4H-SiC, pair made of an O interstitial and a Sc-on-Si substitution (O_i–Sc_Si), polytype 4H, total charge Q = -3, local symmetry Cs
functional: PBEsol at r²SCAN's lattice
mean separation of the defect's oxygen atom from 3 neighbouring silicon atoms: 1.783 Å